First-principles data

PbFBr [P4/nmm], on the lattice of PbFCl by r²SCAN → mean NN distance 2.710 Å, mean bond length between the Br site and its 13 nearest neighbours 3.325 Å
lead zinc telluride Pb₂ZnTe₃ [No. 119], in the Cd₂ZnTe₃ lattice by GGA-PBEsol → mean NN distance 2.696 Å, mean bond length between the Pb site and its 4 nearest neighbours 2.894 Å
lead germanide PbGe₂ [No. 156], in the SnGe₂ lattice by GGA-PBEsol → mean NN distance 2.523 Å, mean bond length between the Pb site and its 4 nearest neighbours 2.757 Å
Ga₂Se₂Te, isolated sheet by GGA-PBE → mean NN distance 2.642 Å, thickness excluding van der Waals radii 6.421 Å, lattice parameter a 3.789 Å, mean bond length between the Ga site and its 6 nearest neighbours 2.720 Å